Computed values

With DFT-HSE06, we obtain for Se_Si in Si (silicon) (neutral charge state) (remark: rough, as its electronic state depends on the k-points) a shortest Se–Si distance around Se (×4) of 2.53 Å.